4H-silicon carbide, temperature: 300, grain: 20 by Boltzmann equation in r2SCAN => average lattice thermal conductivity at 300 K from the Boltzmann transport equation with r2SCAN 400.19 W/mK, smallest principal value of the lattice thermal conductivity tensor at 300 K from the Boltzmann transport equation with r²SCAN 341.56 W/mK, κ<sub>L</sub>,max/κ<sub>L</sub>,min at 300 K (r2SCAN, BTE) 1.26, r2SCAN BTE mode-averaged phonon linewidth normalized by frequency at 300 K 0.13 %, Wigner coherence term as a fraction of the total lattice thermal conductivity at 300 K (r2SCAN, Boltzmann transport) 0.08 %, r²SCAN κ<sub>l</sub>,avg at T = 300 K and grain size d = 20 nm 31.5 W/mK [experimental value: thermal conductivity 4.9 W/(cm K), or 490 W/(m K) (4H, 298 K, high purity)]
SrSe<sub>3</sub> (P4/n, tetragonal), temperature: 300 by Boltzmann equation in r2SCAN+rVV10 => average lattice thermal conductivity at 300 K from the Boltzmann transport equation with r2SCAN 0.90 W/mK, smallest principal value of the lattice thermal conductivity tensor at 300 K from the Boltzmann transport equation with r²SCAN 0.80 W/mK, κ<sub>L</sub>,max/κ<sub>L</sub>,min at 300 K (r2SCAN, BTE) 1.41, mean relative phonon linewidth at 300 K (dispersion-corrected r2SCAN) 3.2 %, relative coherence contribution to the lattice thermal conductivity at 300 K (dispersion-corrected r2SCAN) 27 %
CuGe<sub>2</sub>O<sub>5</sub> (Pnma, orthorhombic), temperature: 300 by Boltzmann equation in r2SCAN (remark: without scattering by spins) => average lattice thermal conductivity at 300 K from the Boltzmann transport equation with r2SCAN 4.58 W/mK, lattice thermal conductivity along the least conductive direction at 300 K (r2SCAN) 1.74 W/mK, ratio of the largest to the smallest principal lattice thermal conductivity at 300 K calculated with r2SCAN 4.9
BaCaCd<sub>2</sub>Sn<sub>2</sub>P<sub>4</sub> (R3m, rhombohedral), temperature: 300 by Boltzmann equation in r2SCAN+rVV10 => average lattice thermal conductivity at 300 K from the Boltzmann transport equation with r2SCAN 2.73 W/mK, smallest principal value of the lattice thermal conductivity tensor at 300 K from the Boltzmann transport equation with r²SCAN 1.74 W/mK, κ<sub>L</sub>,max/κ<sub>L</sub>,min at 300 K (r2SCAN, BTE) 1.86, r2SCAN BTE mode-averaged phonon linewidth normalized by frequency at 300 K 1.70 %, Wigner coherence term as a fraction of the total lattice thermal conductivity at 300 K (r2SCAN, Boltzmann transport) 4.21 %
wurtzite-derived zinc silicon nitride, temperature: 300, grain: 20 by Boltzmann equation in r2SCAN => average lattice thermal conductivity at 300 K from the Boltzmann transport equation with r2SCAN 55.66 W/mK, smallest principal value of the lattice thermal conductivity tensor at 300 K from the Boltzmann transport equation with r²SCAN 50.95 W/mK, κ<sub>L</sub>,max/κ<sub>L</sub>,min at 300 K (r2SCAN, BTE) 1.18, r2SCAN BTE mode-averaged phonon linewidth normalized by frequency at 300 K 0.76 %, Wigner coherence term as a fraction of the total lattice thermal conductivity at 300 K (r2SCAN, Boltzmann transport) 0.40 %, r²SCAN κ<sub>l</sub>,avg at T = 300 K and grain size d = 20 nm 4.8 W/mK
CaSn<sub>4</sub>Te<sub>5</sub> (I4/m, tetragonal), temperature: 300 by Boltzmann equation in r2SCAN+rVV10 => average lattice thermal conductivity at 300 K from the Boltzmann transport equation with r2SCAN 1.38 W/mK, smallest principal value of the lattice thermal conductivity tensor at 300 K from the Boltzmann transport equation with r²SCAN 1.17 W/mK, κ<sub>L</sub>,max/κ<sub>L</sub>,min at 300 K (r2SCAN, BTE) 1.51, r2SCAN BTE mode-averaged phonon linewidth normalized by frequency at 300 K 5.24 %, Wigner coherence term as a fraction of the total lattice thermal conductivity at 300 K (r2SCAN, Boltzmann transport) 24.36 %
TmOBr (P4/nmm, tetragonal), temperature: 300 by Boltzmann equation in r2SCAN+D4 => average lattice thermal conductivity at 300 K from the Boltzmann transport equation with r2SCAN 5.92 W/mK, smallest principal value of the lattice thermal conductivity tensor at 300 K from the Boltzmann transport equation with r²SCAN 0.68 W/mK, r2SCAN+rVV10 anisotropy ratio (max/min) of the lattice thermal conductivity at 300 K 12.5, mean relative phonon linewidth at 300 K (dispersion-corrected r2SCAN) 1.8 %, Wigner coherence term as a fraction of the total lattice thermal conductivity at 300 K (r2SCAN, Boltzmann transport) 2.00 %
MgCd<sub>2</sub>ZnSb<sub>4</sub> (Pc, monoclinic), temperature: 300 by Boltzmann equation in r2SCAN => average lattice thermal conductivity at 300 K from the Boltzmann transport equation with r2SCAN 1.21 W/mK, smallest principal value of the lattice thermal conductivity tensor at 300 K from the Boltzmann transport equation with r²SCAN 1.10 W/mK, κ<sub>L</sub>,max/κ<sub>L</sub>,min at 300 K (r2SCAN, BTE) 1.25, r2SCAN BTE mode-averaged phonon linewidth normalized by frequency at 300 K 4.18 %, Wigner coherence term as a fraction of the total lattice thermal conductivity at 300 K (r2SCAN, Boltzmann transport) 10.48 %
HgAl<sub>2</sub>SiSb<sub>4</sub> (I-42m, tetragonal), temperature: 300 by Boltzmann equation in r2SCAN => average lattice thermal conductivity at 300 K from the Boltzmann transport equation with r2SCAN 5.18 W/mK, smallest principal value of the lattice thermal conductivity tensor at 300 K from the Boltzmann transport equation with r²SCAN 4.60 W/mK, κ<sub>L</sub>,max/κ<sub>L</sub>,min at 300 K (r2SCAN, BTE) 1.19, r2SCAN BTE mode-averaged phonon linewidth normalized by frequency at 300 K 0.71 %, Wigner coherence term as a fraction of the total lattice thermal conductivity at 300 K (r2SCAN, Boltzmann transport) 1.21 %
wurtzite aluminum nitride, temperature: 300 by Boltzmann equation in r2SCAN => average lattice thermal conductivity at 300 K from the Boltzmann transport equation with r2SCAN 336.81 W/mK, lattice thermal conductivity along the least conductive direction at 300 K (r2SCAN) 311.6 W/mK, κ<sub>L</sub>,max/κ<sub>L</sub>,min at 300 K (r2SCAN, BTE) 1.12, r2SCAN BTE mode-averaged phonon linewidth normalized by frequency at 300 K 0.20 %, Wigner coherence term as a fraction of the total lattice thermal conductivity at 300 K (r2SCAN, Boltzmann transport) 0.00 % [experimental value: thermal conductivity 2.85 W/(cm K) (wurtzite, 300 K, highest measured value)]
CsRh<sub>5</sub>S<sub>8</sub> (C2/m, monoclinic), temperature: 300 by Boltzmann equation in r2SCAN => average lattice thermal conductivity at 300 K from the Boltzmann transport equation with r2SCAN 3.14 W/mK, smallest principal value of the lattice thermal conductivity tensor at 300 K from the Boltzmann transport equation with r²SCAN 1.61 W/mK, κ<sub>L</sub>,max/κ<sub>L</sub>,min at 300 K (r2SCAN, BTE) 3.51, r2SCAN BTE mode-averaged phonon linewidth normalized by frequency at 300 K 2.04 %, Wigner coherence term as a fraction of the total lattice thermal conductivity at 300 K (r2SCAN, Boltzmann transport) 5.20 %
LiMg<sub>2</sub>AlS<sub>4</sub> (I-42m, tetragonal), temperature: 300 by Boltzmann equation in r2SCAN => average lattice thermal conductivity at 300 K from the Boltzmann transport equation with r2SCAN 18.42 W/mK, lattice thermal conductivity along the least conductive direction at 300 K (r2SCAN) 17.1 W/mK, κ<sub>L</sub>,max/κ<sub>L</sub>,min at 300 K (r2SCAN, BTE) 1.23, r2SCAN BTE mode-averaged phonon linewidth normalized by frequency at 300 K 0.84 %, Wigner coherence term as a fraction of the total lattice thermal conductivity at 300 K (r2SCAN, Boltzmann transport) 0.95 %